Simulation summary

| crystal | symmetry | method | in-plane (ab) hole effective mass [m₀] | m<sub>h</sub>* along c [m₀] |
|---|---|---|---|---|
| Ge2O8PaTb | I-4m2 | r²SCAN | 1.2 | 11 |
| Na<sub>4</sub>OAt<sub>2</sub> | I4/mmm | r²SCAN+rVV10 | 4.5 | 8.0 |